DFT results

Within ωB97M-V/SMD//B3LYP-D4, the aqueous cleavage of the Ga-O bond of Ga(OH)2(H2O)-OSi(OH)3 (a cluster model of a silicate of Ga) by HF with H3O⁺ (3 further explicit waters, etchant at 1 mol/L, its parts already together, a path on which the metal first binds the new group) (remark: this method missed its lab check; the metal has fewer neighbors than in many solids, so may react far more easily than its film; the metal may hold too few waters; ωB97M-V's barriers on metals are below measured ones; forms with a further bridge, which can be much lower, were left out) is found to have a gas-phase electronic energy term in the Gibbs free energy barrier ΔG‡ at 25 °C of 126.0 kJ mol⁻¹, a contribution of implicit solvation to the free energy of activation at 25 °C of -81.7 kJ mol⁻¹, a ΔZPE term of the free-energy barrier ΔG‡ at 25 °C of 0.3 kJ mol⁻¹, a thermal enthalpy component of the free energy barrier at 25 °C of -3.0 kJ mol⁻¹ and an activation entropy term −TΔS‡ at 25 °C of 4.3 kJ mol⁻¹.